DFT results

According to r2SCAN, Ti segregant at the Σ3 (111)[1-10] STGB in bcc Mo (energetically preferred site, 0.69 nm² of boundary area per solute atom) has a shortest Ti-Mo distance from the solute of 2.69 Å, a Bader charge of the Ti solute of 1.22 e and a Voronoi volume of the Ti solute of 17.5 Å³.